{"formula": "(101) surface of α-cristobalite SiO2 with 4.9 Q³ silanols/nm²", "case": "band of the O-H stretch of weakly hydrogen-bonded OH bonded to Si (the higher in wavenumber of 2 such; 2 modes per cell) at the reacting site before the step Mo(CO)6 → Mo(CO)5* + CO, 1.6 nm² surface cell", "xc": "rev-vdW-DF2", "remark": "not checked against measurements", "IR band intensity per simulation cell (electric field along the surface normal) [km/mol]": 6.1}